Computed values

With r2SCAN meta-GGA, we obtain for Sc<sub>6</sub>Ir<sub>3</sub>Ni<sub>2</sub>Pd (space group No. 65) an average distance between Ni and its 14 nearest neighbours of 2.953 Å.
With r2SCAN meta-GGA, we obtain for Mg<sub>3</sub>Hf<sub>3</sub>NiPd<sub>5</sub> (space group No. 35) an average distance between Ni and its 14 nearest neighbours of 2.988 Å.